(0001) ZrAl₄C₄ surface (space group P3̄m1, trigonal) | r²SCAN | adsorption energy of whole CH4 in r2SCAN -0.06 eV
Cs6ZrTeF8 (space group Fm-3m), (110) surface | r2SCAN+rVV10 (remark: about 1.5 eV more on a face of like energy; the crystal distorts in a learned potential) | semilocal ionisation energy 2.02 eV | semilocal electron affinity 0.09 eV
Cs2ZnO2 (space group I4/mmm) | r2SCAN+rVV10 | volume 26.0 Å³/atom
Hf₁₂C₈As₃ (space group P6₃/mcm, hexagonal) | r²SCAN | density 12.07 g/cm³ | energy above competing phases 32 meV/atom | cohesive energy 7.45 eV/atom | states at Fermi level 0.27 per eV per atom
(001) La₃V₂N₆ surface (space group I4/mmm, tetragonal) | r²SCAN | surface energy 0.79 J/m2
Ni2GeSi3 (space group P-4m2) | r²SCAN | net moment 0.00 μB/atom
LiPbGaF₆ (space group P3̄1c, trigonal) | PBE0 | calculated least direct gap 7.44 eV | density 5.33 g/cm³
TaNb₈C₃P₅SBr (space group R3m, rhombohedral) | r2SCAN+D4 | density 7.05 g/cm³ | energy above competing phases 44 meV/atom | states at Fermi level 0.34 per eV per atom